Calculated properties

Compound	System	Method	Remark	Result
the reaction HI* + Br* → HBr* + I* on Mo(110) precovered with 6.2 I per nm²	1.12 nm² cell	rev-vdW-DF2	this method missed its lab check on clean surfaces' barriers; only an estimate, as no saddle converged	activation barrier from the separately adsorbed reactants 1.64 eV; reverse activation barrier from the separately adsorbed products 1.66 eV; energy of the transition state less that on the clean surface, both relative to the gas 2.66 eV
reaction Ru(dmbd)(CO)3* + O* → Ru(CH3C(CH)C(CH2)CH3)(CO)3* + OH* on Ru(0001)	dmbd: 2,3-dimethylbutadiene	RPBE//rev-vdW-DF2	a ligand is bound by another atom than usual	activation barrier from the separately adsorbed reactants 1.68 eV
step in which adsorbed Ir(CH2CHCH2)3 and adsorbed O react to give adsorbed Ir(CH2CHCH2)2(CH2CCH2) and adsorbed OH on Ir(111)	-	r2SCAN+rVV10//rev-vdW-DF2	the same calculation in rev-vdW-DF2 missed its lab check; a lower path, on which other bonds change too, may exist	activation barrier from the separately adsorbed reactants 1.21 eV